Within LDA, Li2SO3 [Cc] is found to have a bulk modulus B of 63 GPa.
Within PBE, KI [Pm-3m] is found to have a bulk modulus B of 12 GPa. Experiment gives it a bulk modulus of 10.1 GPa (CsCl structure, high-pressure phase, equation-of-state fit extrapolated to zero pressure, high-pressure X-ray diffraction).